Calculated properties

Q: What does HSE give for Zr₂As (P4/nmm)?
A: The lowest optical phonon at the zone centre (negative if imaginary) is 80.55 cm⁻¹.

Q: What does LDA give for RhScLiSb (F-43m)?
A: The hole mass (harmonic mean over directions) is 0.390 m_e.

Q: What does PET-MAD-S 1.6 (machine-learned potential) give for Zn₄Cs₂Rb₂AsP₃ (Cm)?
A: The formation energy is -0.57 eV/atom.

Task: estimate the GGA-PBEsol result for MnPd5 (P-62m) (remark: not the ground state).
Answer: lattice constant a 4.741 Å, lattice constant c 4.461 Å, density 11.22 g/cm³, mean distance to the nearest neighbour 2.731 Å, shortest distance from Mn to its first shell of neighbours 2.730 Å and longest distance from Mn to its first shell of neighbours 2.737 Å

Q: What does r2SCAN+rVV10 give for Zn₄HgSSe₄ (I-4m2)?
A: The formation energy is -0.73 eV/atom.

Q: What does rMS-RPBEl give for Rb2Li2ThO4 (C2/m) (+0.75% biaxial strain in the (010) plane)?
A: The volume is 17.3 Å³/atom.

Task: estimate the rev-vdW-DF2 result for PdTiGe (P-62m) (biaxially strained by +3.6% in the (0001) plane).
Answer: density of states within about 0.2 eV of the Fermi level 0.460 states/eV per atom, energy relative to the unstrained cell 16.04 meV/atom and mean in-plane stress, positive in tension 4.090 GPa

Task: estimate the GGA-PBEsol result for tau-MnAl (P4/mmm) (-2.4% biaxial strain in the (110) plane).
Answer: density of states within about 0.2 eV of the Fermi level 0.554 states/eV per atom, mean Fermi velocity 4.510 10⁵ m/s, spin polarisation near the Fermi level -40.23 %, largest spin moment on one atom 2.215 μB, energy relative to the unstrained cell 10.94 meV/atom and mean in-plane stress, positive in tension -5.780 GPa
Experimentally, unstrained MnAl (τ, P4/mmm) has an ordered moment of 1.94 μB (for Mn).

Q: What does PET-OMAD-S (machine-learned potential) give for Nb3C2 (R-3c)?
A: The shear modulus (Hill average) is 126.9 GPa, the Young's modulus (Hill average) is 324.2 GPa, the elastic constant C11 is 409.7 GPa, the elastic constant C12 is 133.9 GPa, the elastic constant C13 is 175.7 GPa and the elastic constant C33 is 394.9 GPa.

Task: estimate the SG4 result for YAlSi2 (P-3m1).
Answer: volume 19.1 Å³/atom

Task: estimate the AM05 result for InPtZrLi (F-43m) (biaxially strained by +2% in the (001) plane).
Answer: volume 17.3 Å³/atom

Task: estimate the HSE result for TiRb₂Cl₄Br₂ (I4/mmm) (biaxially strained by +1.6% in the (001) plane).
Answer: lattice constant a 7.437 Å, lattice constant c 10.26 Å, density 3.046 g/cm³, mean distance to the nearest neighbour 2.677 Å, shortest distance from Cl to its first shell of neighbours 2.337 Å and longest distance from Cl to its first shell of neighbours 2.337 Å

Task: estimate the GGA-PBEsol result for Cs₆OTeS (P3m1).
Answer: mean electron effective mass 0.32 m_e

Q: What does GGA-PBEsol give for In₄TlI₄Br (Immm)?
A: The density is 5.393 g/cm³, the mean distance to the nearest neighbour is 3.345 Å, the lattice constant a is 4.791 Å, the lattice constant b is 6.760 Å, the lattice constant c is 23.79 Å and the mean distance from I to its 6 nearest neighbours is 3.402 Å.

Q: What does vdW-DF3-opt2 give for indium monosulfide (I4/mmm)?
A: The energy relative to the Pnnm structure is 18.92 meV/atom.

Task: estimate the GGA-PBEsol result for ScKO₂ (P6₃/mmc) (remark: without LO-TO splitting).
Answer: highest zone-center phonon frequency 594 cm-1

Task: estimate the HSE result for AlAgSiS₄ (I-4) (biaxially strained by -0.5% in the (001) plane).
Answer: calculated smallest direct gap 4.253 eV

Task: estimate the r²SCAN result for PbFCl-type SrFI.
Answer: volume 27.6 Å³/atom

Q: What does PET-OMat-S (machine-learned potential) give for AlB3P2As2 (P3m1) (+1% biaxial strain in the (0001) plane) (remark: without LO-TO splitting)?
A: The highest zone-center phonon frequency is 726 cm-1.

Q: What does SG4 give for AuNb (Cmme)?
A: The volume is 17.1 Å³/atom.

Task: estimate the Stillinger-Weber (force field) result for ZnCdSeTe (P3m1) (biaxially strained by -4.5% in the (0001) plane).
Answer: energy relative to the unstrained cell 42.10 meV/atom and mean in-plane stress, positive in tension -6.175 GPa

Q: What does HSE give for Al₂LiSc₃ (P4/mmm)?
A: The lowest optical phonon at the zone centre (negative if imaginary) is 117.9 cm⁻¹.

Task: estimate the LDA result for B19 PtMo.
Answer: volume 14.6 Å³/atom

Task: estimate the r²SCAN result for L12 TiCo3 (Pm-3m) (-3.6% biaxial strain in the (111) plane) (remark: doubtful).
Answer: lowest optical phonon at the zone centre (negative if imaginary) 191.8 cm⁻¹

Q: What does HSE give for molybdenum mononitride (P6₃/mmc) (+1.5% [0001] uniaxial strain)?
A: The density of states within about 0.2 eV of the Fermi level is 0.277 states/eV per atom, the energy relative to the unstrained cell is 4.808 meV/atom and the uniaxial stress, positive in tension is 10.43 GPa.

Task: estimate the MACE-MPA-0 (machine-learned potential) result for PtCaP (I4₁md).
Answer: shear modulus (Hill average) 39.32 GPa, Young's modulus (Hill average) 104.2 GPa, elastic constant C11 145.2 GPa, elastic constant C12 60.35 GPa, elastic constant C13 80.04 GPa and elastic constant C33 171.8 GPa

Q: What does PET-MAD-S 1.6 (machine-learned potential) give for Cu₂Pd₃Ge (Cmmm) (-1% [010] uniaxial strain)?
A: The volume is 13.6 Å³/atom.

Task: estimate the HSE12s result for NiSn2 (I4/mcm).
Answer: calculated band gap 0.00 eV

Task: estimate the GGA-PBEsol result for Bi₃SbO₂Se₄ (Cm).
Answer: volume 23.9 Å³/atom

Q: What does GGA-PBEsol give for SrP (C2/m)?
A: The formation energy is -0.88 eV/atom.

Q: What does PBEsol+U give for Rb2CrF5 (P4/mmm) (+3% biaxial strain in the (001) plane)?
A: The largest spin moment on one atom is 2.925 μB.

Q: What does GGA-PBEsol give for BaAs (C2/m)?
A: The elastic Debye temperature is 191.4 K and the mean Fermi velocity is 2.348 10⁵ m/s.